Calculated properties

compound & space group & theory & average volume per atom [Å³/atom] \\
\hline
LiCuAg2Cl4 & Pmm2 & DFT (LDA) & 21.3 \\
NaLiZnTe$_2$ & P3m1 & DFT-PBEsol & 25.6 \\